{"formula": "BaCaAu2", "sg": "Fm-3m", "xc": "DFT (LDA)", "remark": "without LO-TO splitting", "highest zone-center phonon [cm⁻¹]": 161}
{"formula": "hexagonal hafnium zirconium germanide HfZrGe", "sg": "P-62m, hexagonal", "xc": "DFT-PBEsol", "formation energy [eV per atom]": -0.69}
{"formula": "monoclinic TaNb7As2P6", "sg": "Cm, monoclinic", "case": "neutral point defect v(P) (site 1 of 6), 32 atoms per supercell, pure elements as reference", "xc": "MACE-MPA-0 (machine-learned potential)", "formation energy [eV]": 3.45}
{"formula": "rhombohedral Fe3Ni intermetallic", "sg": "R-3m, rhombohedral", "xc": "MEAM (force field)", "volume [Å³ per atom]": 11.6}
{"formula": "RbKNaSb", "sg": "P-3m1", "case": "As substituting for Sb, 1 in 8", "xc": "DFT-HSE06", "substitution energy [eV]": 0.42}
{"formula": "tetragonal CaY2Cu intermetallic", "sg": "P4/mmm, tetragonal", "xc": "DFT-r2SCAN", "volume [Å³ per atom]": 29.2}
{"formula": "tetragonal Ca3Pd2Ag intermetallic", "sg": "P4/mmm, tetragonal", "xc": "DFT-r2SCAN", "lattice constant a [Å]": 3.558, "lattice constant c [Å]": 10.76}
{"formula": "tetragonal Cs2PdI2Br4", "sg": "I4/mmm, tetragonal", "case": "point defect Se(Br), site fraction 1/16", "xc": "DFT-HSE06", "theoretical widest gap near the Fermi level [eV]": 0.642, "theoretical gap between filled and empty levels [eV]": 0.000}
{"formula": "orthorhombic calcium iridium rhodium phosphide Ca2Ir3RhP4", "sg": "C222, orthorhombic", "case": "point defect Te(P) (site 1 of 3), site fraction 1/12", "xc": "HSE12s", "density of states within about 0.4 eV of the Fermi level [states/eV per atom]": 0.312}
{"formula": "rhombohedral manganese scandium iron oxide MnSc2FeO6", "sg": "R-3, rhombohedral", "xc": "DFT-PBEsol", "remark": "not the ground state", "density of states within about 0.4 eV of the Fermi level [states/eV per atom]": 0.407, "spin polarisation near the Fermi level [%]": -96.09, "largest spin moment on one atom [μB]": 3.532}
{"formula": "IrPt2B2", "sg": "C2/m", "case": "(100) surface, 12.1 Å film", "xc": "PET-OMat-S (machine-learned potential)", "surface energy [J/m²]": 1.69}
{"formula": "permingeatite (Cu3SbSe4)", "case": "point defect Sn(Cu) (site 2 of 2), site fraction 1/12", "xc": "N12", "remark": "doubtful: it includes the strain energy of another functional's geometry", "substitution energy [eV]": 0.55}
{"formula": "orthorhombic Nb2Pd intermetallic", "sg": "Fmmm, orthorhombic", "case": "point defect W(Nb), site fraction 1/18", "xc": "DFT-r2SCAN", "lattice constant a [Å]": 3.595, "lattice constant b [Å]": 4.268, "lattice constant c [Å]": 13.05, "mean distance from the doped site to its 12 nearest neighbours [Å]": 2.880, "change in volume per atom [%]": -0.497}
{"formula": "LaO2", "sg": "C2/m", "case": "(010) surface, 10.2 Å film", "xc": "DFT (LDA)", "remark": "doubtful: it includes the strain energy of another functional's geometry", "surface energy [J/m²]": 1.20}
{"formula": "Lu5Ir2", "sg": "C2/c", "xc": "DFT-r2SCAN", "shortest distance between two atoms [Å]": 2.703}
{"formula": "MgYNi2Si2", "sg": "P-3m1", "case": "(10-10) surface, 17.4 Å film", "xc": "SCAN+rVV10", "density of states within about 0.2 eV of the Fermi level [states/eV per atom]": 0.526}
{"formula": "orthorhombic yttrium gold telluride Y7Au2Te2", "sg": "Imm2, orthorhombic", "case": "neutral point defect v(Y) (next to 3 Te), 33 atoms per supercell, pure elements as reference", "xc": "DFT-r2SCAN", "formation energy [eV]": 2.21}
{"formula": "monoclinic zirconium nitride Zr4N3", "sg": "C2/m, monoclinic", "case": "neutral point defect H(i), supercell size: 42 atoms", "xc": "DFT (LDA)", "density of states within about 0.4 eV of the Fermi level [states/eV per atom]": 0.378}
{"formula": "MgCo", "sg": "Fd-3m", "xc": "DFT (LDA)", "remark": "doubtful: it includes the strain energy of another functional's geometry", "formation energy [eV per atom]": -0.04}
{"formula": "trigonal WTi5C4Si2", "sg": "P3m1, trigonal", "case": "point defect Ga(Si) (next to 6 Ti), site fraction 1/8", "xc": "DFT-PBEsol", "density of states within about 0.4 eV of the Fermi level [states/eV per atom]": 0.307}
{"formula": "rhombohedral La2AsTe", "sg": "R3m, rhombohedral", "case": "point defect I(Te), site fraction 1/13", "xc": "SCAN+rVV10", "remark": "doubtful: it includes the strain energy of another functional's geometry", "substitution energy [eV]": 0.21}
{"formula": "Ni9Ge2As", "sg": "P4/mmm", "case": "neutral As vacancy, 48-atom cell", "xc": "DFT-HSE06", "density of states within about 0.4 eV of the Fermi level [states/eV per atom]": 0.499}
{"formula": "orthorhombic niobium tungsten ruthenium oxide Nb2WRuO8", "sg": "Cmmm, orthorhombic", "xc": "DFT-PBEsol", "formation energy [eV per atom]": -2.12}
{"formula": "tetragonal In3Al2AsSb4", "sg": "I-4m2, tetragonal", "xc": "DFT-r2SCAN", "electron effective mass [electron masses]": 0.04}